DFT results

Mg2Zn5O7 (Imm2), Cu substituting for Zn (site 1 of 3), 1 in 10 by WC -> total magnetization of the cell 1 μB, maximum local spin moment 0.546 μB
(1 0 0) cubic Rb₂MnHgCl₆ surface (Fm3̄m, #225), 7.2 Å thick by DFT (PBEsol) (remark: not the ground state) -> ionization potential 6.2 eV
hexagonal Ta₂W₃C₅ (P6̄m2, #187) by PET-MAD-S 1.6 (machine-learned potential) -> elastic tensor component C44 177.5 GPa, Hill-averaged Poisson ratio 0.220
(0 0 1) monoclinic La₂Rh₂Zn surface (C2/c, #15), 3.8 Å thick by HSE06 hybrid DFT -> electron work function 2.8 eV
tetragonal Ca₂PdIn (P4/mmm, #123), V_Ca⁰ center, 32-atom supercell by r2SCAN meta-GGA -> average outward displacement of the defect's nearest neighbors -0.150 Å, maximum atomic displacement in the host lattice 1.638 Å
orthorhombic VMo₃Ge₈ (Immm, #71) by r2SCAN meta-GGA -> average volume per atom 15 Å³ per atom
Ru2Ir (P-3m1), (10-10) surface, 7.0 Å film by DFT-LDA -> electron work function 5.1 eV
rhombohedral La₂GeI₂ (R3̄m, #166) by r2SCAN+D3(BJ) -> electron effective mass 0.47 m_0
monoclinic HgGa₂S₂Se₂ (C2, #5), As_Se center, 10% As doping by DSH -> calculated largest gap near EF 1.808 eV, calculated gap between the highest occupied and lowest unoccupied levels 1.808 eV, total magnetization of the cell 1 μB, maximum local spin moment 0.400 μB
hexagonal Ti₃AlC₂ (P6₃/mmc, #194), Sn_Ti center (3-fold site), 1 out of 24 by PET-OMat-S (machine-learned potential) -> ΔE_sub 3.6 eV
tetragonal Ti₂NbZn (P4/mmm, #123) by r2SCAN+D3(BJ) -> N(E) within ~0.4 eV of EF 0.941 states/eV per atom
cubic KSrRhH₆ (F4̄3m, #216), Pt_Rh center, 1 out of 8 by DFT (PBEsol) -> ΔE_sub 0.5 eV